| Formula | Space group | Case | Functional | Result |
|---|---|---|---|---|
| molybdenum disulfide (MoS2) | - | sheet, two monolayers stacked with a 180° twist, sulfur above sulfur | vdW-DF-cx | ionization potential 5.73 eV |
| AgCuPdSn | Pmn21, #31 | - | AM05 | density of states within about 0.4 eV of the Fermi level 0.356 states/eV per atom |
| BaSrTi2O6 | P4/mmm | 1 + 1 superlattice | PBE | volume 12.7 Å³ per atom |
| MoVTeSSe2 | P3m1 | 1 + 1 superlattice | LDA (VWN) | net magnetic moment 0.10 μB per atom |